Computed values

When GeSi10C in P3m1 (-2% biaxial strain in the (0001) plane) is calculated with SOGGA, the elastic strain energy is 10.12 meV/atom and the avg. in-plane stress (+ = tension) is -4.331 GPa.